First-principles data

1. Zr-alloyed SrTiO3 perovskite with 1 Zr on the Ti sublattice per 4 formula units, epitaxial (111) film, misfit strain -2%, P1 symmetry, a ≤ b ≤ c in pseudocubic notation: DFT-PBEsol (remark: the same calculation in PBEsol on the r2SCAN+rVV10 structure missed its lab check; for one orientation of the dopants) optical permittivity along a 5.72, optical permittivity along b 5.76, optical permittivity along c 5.61
2. Mg/Si co-doped zinc-blende AlN (12.5% Mg and 12.5% Si, as fractions of cation sites), σ = 0, single SQS configuration, Al36Mg6Si6N48: DFT (r2SCAN) (remark: not checked against measurements) lattice constant a 4.380 Å
3. amorphous Si3N4 surface with 4.3 NH2 nm⁻² and 4.3 NH nm⁻², reaction RuO4 → RuO4* (in which the surface's Si-N bond parts) at a full inhibitor layer of 2,2,6,6-tetramethyl-3,5-heptanedione (enol) (bound by Hthd + NH2* → C11H19O2* + NH3; 1.7 per nm²), 1.16 nm² periodic slab, gas held at 10 Pa: transition-state theory on rev-vdW-DF2//r²SCAN+rVV10 (remark: not checked against measurements; a structure isn't fully relaxed; from a constrained structure, not a true saddle; its edge-sharing tetrahedra may be unusually reactive; its electronic state is in doubt; one patch of a glass that a learned potential made; other bonds change too; the final products' energy is unknown; the slab has a lower form; with estimated vibrations) log10 of the net rate per site in s⁻¹, ignoring competing reactions (150 °C) -40.4, log10 of the net rate per site in s⁻¹, ignoring competing reactions (250 °C) -32.5, log10 of the net rate per site in s⁻¹, ignoring competing reactions (350 °C) -27.1
4. clean Cu(111) vs. methylated amorphous SiO2 as a proxy for SiOCH, with Si-CH3 and OH densities of 2.8 and 1.4 nm⁻², initial uptake of bis(ethylcyclopentadienyl)ruthenium after the inhibitor (tert-butyl)(dimethylamino)dimethylsilane (100 Pa; a full layer wherever it stays), precursor partial pressure 10 Pa: transition-state theory on optB88-vdW//r²SCAN+rVV10 (no better than guessing on published processes) (remark: r2SCAN+rVV10 missed its lab check on sticking probabilities; first steps on ideal surfaces, not a film's selectivity; one patch of a glass that a learned potential made; the limits are for a further step that takes 1 s or no time; the slab may have a lower form; this approach missed its lab check on selectivity; uptake on Cu(111) may be too high; uptake on SiOCH may be too high) lower limit of log10 of the uptake rate on Cu(111) over that on SiOCH (150 °C) 19.5, lower limit of log10 of the uptake rate on Cu(111) over that on SiOCH (250 °C) 14.8, lower limit of log10 of the uptake rate on Cu(111) over that on SiOCH (350 °C) 11.8, upper limit of log10 of the uptake rate on Cu(111) over that on SiOCH (150 °C) 24.5, upper limit of log10 of the uptake rate on Cu(111) over that on SiOCH (250 °C) 18.1, upper limit of log10 of the uptake rate on Cu(111) over that on SiOCH (350 °C) 14.6
5. non-crystalline InGaZnO4 formed by cooling at 3 kelvin per picosecond, In atom (with a share of the trapped electrons; neighbours O at 2.10, 2.10, 2.14, 2.29 and 2.32 Å; nearest metal Ga at 2.99 Å; 2.0 Å from the defect) at an O vacancy (charge 0; the missing O was bonded to 3 In and 1 Zn; nearest metals In at 1.4 Å, In at 2.0 Å, In at 2.7 Å, Zn at 2.7 Å and Ga at 3.1 Å): HSE06 ΔSCF on r²SCAN geometries (remark: not checked against measurements; a learned potential made the glass; it may ionize in a larger cell) core-level In 3d binding-energy shift (relative to its element's mean in the defect-free film) -0.85 eV
6. otherwise Cl-covered Si(001)-2×1, reaction SiHCl3(g) → SiHCl2* + Cl* (dissociative adsorption) at the two atoms of one dimer (bare Si and bare Si), 2.36 nm² cell: HSE06-D3(BJ)//r²SCAN+rVV10 (remark: r2SCAN+rVV10 missed its lab check on barriers) activation barrier (from the adsorbed state) 0.26 eV, transition-state energy (relative to the separated reactants) -0.52 eV, reverse barrier 1.82 eV, overall barrier (largest rise from any state to a later one) 0.26 eV
7. Pca2₁ Hf0.5Zr0.5O2 with 3.12% Mg on cation sites, compensated by vacancies on 1.56% of O sites, (111) thin film under +2% biaxial strain, one quasirandom Zr16Hf15MgO63 supercell: DFT (r2SCAN) (remark: not checked against measurements) mean static permittivity (at fixed strain) 26.5, static permittivity normal to the film (at fixed strain) 24.8, mean optical permittivity 4.79, static permittivity along the long axis a (at fixed strain) 21.3, static permittivity along b (at fixed strain) 28.8, static permittivity along the polar axis c (at fixed strain) 29.3
8. an adlayer of OH on Ru/Si-terminated CsCl-type RuSi(110), 0.97 nm² cell: rev-vdW-DF2 work function (8.2 per nm²) 4.76 eV, mean Bader charge per adsorbate (8.2 per nm²) -0.78 e, work function (10.3 per nm²) 5.05 eV, mean Bader charge per adsorbate (10.3 per nm²) -0.74 e
9. aqueous cleavage of the Si-O bond of Si(CH3)3-OSiH3 (a cluster model of a low-k organosilicate) by H2O2 (keeping its O-O bond), 3 additional explicit water molecules, 1 M etchant, associative mechanism: ωB97M-V/C-PCM//B3LYP-D4 (remark: this method missed its lab check) Gibbs energy barrier at 25 °C (largest rise from the reactants or any minimum reached first) 149.2 kJ/mol, log10 of the Eyring rate per bond in s⁻¹ (25 °C, 1 mol/L of etchant) -13.4
10. Cu2O(100) surface bearing 5.6 bridging OH groups per nm², representing the native oxide of copper, reaction [C4H9S]* + Ru(tmm)(CO)3 → [C4H9S]Ru(tmm)(CO)2* + CO (Ru(tmm)(CO)3 = tricarbonyl(trimethylenemethane)ruthenium) at a full inhibitor layer of butanethiol (bound by BuSH + OH* → C4H9S* + H2O; 5.6 per nm²), less one molecule per cell,, A = 1.43 nm² per cell: r²SCAN+rVV10 (remark: not checked against measurements; from a constrained structure, not a true saddle) transition-state energy (relative to the separated reactants) 3.48 eV, activation barrier (from the adsorbed state) 4.03 eV
11. Al(CH3)2Cl2* on Al-terminated Al3Ti(110): optB88-vdW//rev-vdW-DF2 (remark: the same calculation in rev-vdW-DF2 missed its lab check) formation energy (against Al(s), CH4(g), HCl(g) and H2(g)) -2.85 eV
12. gas-phase reaction GeMe3(StBu) → GeMe3 + StBu: ωB97M-V//PBE0-D3(BJ) (remark: not checked against measurements) bond dissociation enthalpy at 298 K 328.0 kJ/mol, Gibbs energy of reaction at 298 K and 1 bar 274 kJ/mol, Gibbs energy of reaction at 500 K and 1 bar 235 kJ/mol, Gibbs energy of reaction at 700 K and 1 bar 197 kJ/mol
13. Pca2₁ HfO2 with 3.12% Ba on cation sites, compensated by vacancies on 1.56% of O sites, polar-phase (111) in-plane lattice, ε∥ = +1%, this phase in its lowest-energy epitaxial orientation, single quasirandom Hf31BaO63 supercell: HSE06 on r²SCAN+rVV10 geometries (remark: not checked against measurements) energy relative to the polar Pca21 film 0.0 meV per formula unit
14. adsorbate-free (111) surface of CoSi2 with Si/Co/Si as its top three atomic layers, F atom (bonded to C; one of 2 alike) of intact adsorbed CF2, surface concentration Γ = 0.91 nm⁻²: r²SCAN ΔSCF on r²SCAN+rVV10 geometries (remark: its lab check passed, but had no case like this; at best metastable, as a reacted form is lower) core-level F 1s binding energy (from the Fermi level, calibrated to one measured line) 685.59 eV
15. GaN, substitutional B on the Ga site, charge +1, spin 1/2, about C3v symmetry, nucleus: Ga with 4 N at 1.95 Å, 4.35 Å from the atom with the most spin, mean of 6 alike: r²SCAN on HSE06 geometries quadrupole coupling eQVzz/h of ⁶⁹Ga 1.45 MHz, net spin on the atom (in its Voronoi cell) 0.001 electrons
16. the gas-phase reaction WF6 + cyclo[CH2SiH2CH2SiH2] → W(CH2SiH2CH2SiH2F)F5, second reactant: a molecular model of a carbosilane ring of two Si; surface modeled: a low-k organosilicate: ωB97M-V//ωB97X-D3(BJ) (remark: not checked against measurements) reaction enthalpy at 298 K -67.7 kJ/mol, Gibbs energy of reaction at 100 °C and 1 bar -16.7 kJ/mol, Gibbs energy of reaction at 200 °C and 1 bar -1.5 kJ/mol, Gibbs energy of reaction at 300 °C and 1 bar 13.8 kJ/mol, Gibbs energy of reaction at 400 °C and 1 bar 29.2 kJ/mol
17. interstitial oxygen in a stack of amorphous HfO2 sandwiched between TiN(111) electrodes with 5.2 more O atoms per nm², 1.3 angstrom from the electrode's outer atomic plane at interface no. 1, 8.6×10¹³ per square centimetre: DFT (r2SCAN) (remark: one site in one model; the defect moves or rebonds away from this site; includes a wider rearrangement of the stack; not checked against measurements) formation energy at the electrode's Fermi level (against O2 molecules) -5.74 eV
18. fluorinated α-Al2O3(0001), with 10.2 F per nm², reaction Al* + 3 F* + 2 Al(CH3)3(g) → Al vacancy + 3 AlF(CH3)2(g) at a top Al atom (originally bonded to 3 F and 3 O), in a rebuilt form of the surface, 1.37 nm² cell: HSE06-D3(BJ)//r²SCAN+rVV10 (remark: r2SCAN+rVV10 missed its lab check on which materials etch; the starting site has a lower form; the surface has many rebuilt forms, and lower ones may exist) overall reaction energy per atom removed 4.00 eV
19. gaseous MoCp(allyl)(CO)2⁺, doublet, cation of: (allyl)dicarbonyl(cyclopentadienyl)molybdenum: ωB97X-D3(BJ) Hirshfeld charge on the Mo atom 0.49 e, Hirshfeld charge on the cyclopentadienyl ligand 0.26 e, Hirshfeld charge on the allyl ligand 0.11 e, Hirshfeld charge on each carbonyl ligand 0.07 e, Hirshfeld spin population on the Mo atom 0.70, Hirshfeld spin population on the cyclopentadienyl ligand 0.05
20. alpha-ZrSi (Pnma), r2SCAN structure, axes b < c < a: LAK ballistic conductance per area (across the (111) plane) 0.240 ×10¹⁵ S/m²
21. amorphous InGaZnO_x (In/Ga/Zn molar ratio 5/1/6), In atom (with a share of the trapped electrons; neighbours O at 2.10, 2.29 and 2.31 Å; nearest metal In at 3.26 Å; 1.68 Å from the defect) at an O vacancy holding one H (charge -1; as H on metal; the missing O was bonded to 1 In, 1 Ga and 1 Zn; nearest metals In at 1.7 Å, In at 2.0 Å, In at 2.3 Å, Zn at 2.3 Å and Zn at 3.7 Å): DFT (r2SCAN) (remark: such values missed their lab check, which had only other elements; a learned potential made the glass; the structure isn't a minimum in HSE06; metals trap two of the electrons, and in HSE06 such forms are almost never as stable as charge +1) quadrupole coupling C_Q of ¹¹⁵In -257 MHz, field-gradient asymmetry η 0.77
22. the reactant complex of the gas-phase reaction Si(OCH3)3(CH2CH2CH3) + cyclo[OSiH2OSiH2OSiH2OSiH2] → Si(OCH3)2(CH2CH2CH3)(OSiH2OSiH2OSiH2OSiH2OCH3), singlet; second reactant: a molecular model of a siloxane ring of four Si; surface modeled: silica: ωB97X-D3(BJ) Si-O distance (longer bond that the reaction forms) 3.58 Å, Si-O Mayer bond order (longer bond that the reaction forms) 0.00
23. gas-phase reaction Ti(NMe2)3(acac) → Ti(NMe2)2(acac) + NMe2, acac: acetylacetonato: a collision-limit estimate on PBE0-D3(BJ) (remark: not checked against measurements) log10 of an upper bound on the high-pressure rate constant in s⁻¹ (200 °C) -4.9, log10 of an upper bound on the high-pressure rate constant in s⁻¹ (300 °C) -0.6, log10 of an upper bound on the high-pressure rate constant in s⁻¹ (400 °C) 2.5
24. Ru(0001), with a full layer of H in fcc hollows, O atom (in HO4Ru; bonded to Ru; one of 2 alike) of reacted RuO4 (turned into HO4Ru (with H from the slab, on Ru)), coverage 0.99 per nm²: RPBE ΔSCF on r²SCAN+rVV10 geometries (remark: not checked against measurements; other products may be lower) core-level O 1s binding-energy shift (relative to O bonded to Ru in gaseous RuO4, after adding the adsorbate-free surface's work function) -4.96 eV
25. clean monoclinic WO3(001), ordered monolayer of the carboxylic acid C9H18O2 (R-COOH → RCOO* + H*, R = octyl, H* on a surface anion), coverage 1.84 molecules nm⁻², 1 per surface cell: rev-vdW-DF2 (remark: this kind of calculation missed its lab check; protons moved, so the layer isn't quite the equation's product) monolayer thickness (from the uncoated surface's top atom to the molecules', not counting H) 4.3 Å
26. Cl substituting for S in freestanding pentagonal-structured monolayer PdS2: hybrid DFT (HSE06) (remark: a hybrid suits the metal reservoir poorly; not checked against measurements) formation energy when neutral (from Cl2 gas and α-S) 0.74 eV
27. bixbyite In2O3 (Ia-3), Ga on In's site next to a vacancy of In, charge 0, spin 1/2, on the In site with 6 O at a mean 2.19 Å and the In site with 6 O at a mean 2.19 Å, about C1 symmetry, nucleus: O with 1 O at 1.31 Å and 2 In at 2.45 to 2.49 Å, with the most spin: PBEsol on HSE06 geometries (remark: the sign means little, as η is near 1) quadrupole coupling eQVzz/h of ¹⁷O -13.6 MHz
28. amorphous InGaZnO_x (In/Ga/Zn molar ratio 4/1/1), O atom (neighbours Zn at 1.92 Å (which has 5 O), In at 2.00 Å (5 O), In at 2.06 Å (6 O)), defect-free, melt-quenched sample 2, broadened by 1 eV, energy scale aligned to the experimental peak of ZnO: r²SCAN with half a core hole (remark: not checked against measurements; a learned potential made the glass) peak cross-section of the O K-edge absorption (1st of 2 peaks) 1.08 Mb, peak cross-section of the O K-edge absorption (2nd of 2 peaks) 0.62 Mb
29. reaction Sc(NH2)3(g) + e⁻ → Sc(NH2)2(g) + NH2⁻(g): PBE0-D3(BJ)//ωB97X-D3(BJ) (remark: not checked against measurements) thermochemical threshold energy at 0 K 3.68 eV
30. a single Rh adatom on Rh(111) under 3% of biaxial tension: DFT-PBEsol (remark: functionals disagree on its spin) distance to the nearest Rh atom (at its lowest site) 2.39 Å, height above the clean surface's outermost atom (at its lowest site) 1.55 Å, Bader charge (at its lowest site) 0.00 e, magnitude of its Hirshfeld spin moment (at its lowest site) 0.00 μB, energy in the hcp hollow less that in the fcc hollow -0.262 eV
31. the gas-phase reaction SeH(hmds) → SeH + hmds, hmds: bis(trimethylsilyl)amido: PBE0-D3(BJ) Se-N distance to the leaving ligand in the reactant 1.861 Å, total Wiberg-Mayer bond order to the leaving ligand 0.95, relaxed force constant of the bond that breaks 301 N/m, Bader charge on the leaving ligand in the reactant -0.32 e, electronic dissociation energy to unrelaxed fragments 280 kJ/mol
32. amorphous InGaZnO_x (In/Ga/Zn molar ratio 4/2/3), O atom (bonded to 1 In, 1 Ga and 1 Zn; 3.74 Å from the defect) at an O vacancy (charge +2; the missing O was bonded to 2 In, 1 Ga and 1 Zn; nearest metals Zn at 1.8 Å, Ga at 2.5 Å, In at 2.6 Å, In at 2.7 Å and Zn at 3.5 Å): LAK on r²SCAN geometries (remark: such values missed their lab check; a learned potential made the glass; the structure isn't a minimum in HSE06) quadrupole coupling C_Q of ¹⁷O 4.75 MHz